Computed values

Formula & Symmetry & Case & Functional & Remark & Result \\
\hline
K4HgAs2 & R-3m & - & DFT (PBEsol) & - & formation energy -0.42 eV atom⁻¹ \\
In$_2$Al$_2$PAs$_3$ & R3m & substitutional germanium impurity at the aluminum site (Ge$_{\mathrm{Al}}$) (site 2 of 2), 1 in 8 & PBE+D3(BJ) & - & theoretical electronic gap between occupied and empty levels 0.000 eV \\
AlSb & R$\bar{3}$m & isolated sheet, 3 layers & DFT-LDA & - & electronic DOS in a window of about ±0.2 eV centered on the Fermi energy 0.435 states/eV per atom \\
IrCo$_2$NiAl$_4$ & Pmmm & - & DFT (PBE) & - & electronic DOS in a window of about ±0.4 eV centered on the Fermi energy 0.451 states/eV per atom; spin polarization near E$_F$ 8.31 %; max. atomic spin moment m$_s$ 0.332 μB \\
LaYO$_3$ & P$\bar{3}$m1 & substitutional nitrogen impurity at the oxygen site (N$_{\mathrm{O}}$) (next to 4 Y), 1 in 18 & MACE-MPA-0 (machine-learned potential) & - & substitution energy 4.81 eV \\
YScSi3N4O3 & Cmm2 & - & DFT (PBEsol) & - & theoretical VBM–CBM gap 2.45 eV \\
MnNi$_3$Ti$_2$O$_8$ & R$\bar{3}$m & - & rigid-ion Morse (force field) & - & S-wave velocity of the polycrystalline material 3.929 km/s; Debye temperature from elastic constants 589.9 K \\
Ti2VC3 & Immm & (001) surface, 13.5 Å film & DFT (PBEsol) & - & surface formation energy 3.74 J/m² \\
Hg$_3$SeTe$_2$ & P3m1 & - & PW91 & - & theoretical VBM–CBM gap 0.00 eV \\
YScInN3 & Imm2 & (010) surface, 4.7 Å film & DFT (PBEsol) & - & surface formation energy 0.98 J/m² \\
Ta$_2$Si & I4/mcm & (101) surface, 5.9 Å film & DFT (PBEsol) & - & vacuum work function 3.79 eV \\
chalcopyrite ZnGeAs$_2$ & I$\bar{4}$2d & substitutional selenium impurity at the arsenic site (Se$_{\mathrm{As}}$), 1 in 16 & DFT (PBE) & doubtful & substitution energy 0.09 eV \\